Simulation summary

Al₄Si₄As₃P (space group Cm) / SOGGA (remark: doubtful: it includes the strain energy of another functional's geometry) / E_mix (ref. AlSiP and AlSiAs, both P3m1) 0.300 meV per atom
Al₂Si₂AsP (space group Cm) / hybrid DFT (HSE06) (remark: doubtful: it includes the strain energy of another functional's geometry) / E_mix (ref. AlSiP and AlSiAs, both P3m1) 1.550 meV per atom